DFT results

Mg₂Pb₃S₃Se₂ (Cm), neutral vacant Pb site (site 2 of 3), 30-atom cell, μ_i = μ_i(pure element); GGA-PBEsol (remark: doubtful); defect formation enthalpy ΔH_f: 2.0 eV